Computed values

clean Ru(0001) surface, surface Ru atom (bonded to 9 Ru, and to Cl of the adsorbate; level with the adsorbate-free surface's top heavy atom; one of 6 alike) beside intact adsorbed ZrCl4, adsorbed at a surface density of 0.99 × 10¹⁴ per cm² / RPBE ΔSCF on r2SCAN+rVV10 geometries (remark: its lab check passed, but had no case like this) / Ru 3d5/2 core-level binding energy relative to EF (calibrated against one experimental peak): 279.69 eV / ΔEB(Ru 3d5/2) relative to the substrate line: -0.31 eV